Simulation summary

Formula	Symmetry	Case	Functional	DOS within ~0.2 eV of EF [states/eV per atom]
TaAl(010)	#65	6.3 Å thick film	DFT-LDA	0.661
Hf2PtCu	P4/mmm	(110) surface, 4.7 Å film	DFT (r2SCAN)	1.119